Calculated properties

- AgAu₂La₄Zn₅ (space group Fmm2): HSE06 (remark: doubtful: the cell and its end members may not have kept one structure) ΔE_mix vs. Pmm2 La₂AuAg₃ and Pmm2 La₂AuZn₃ -6.237 meV atom⁻¹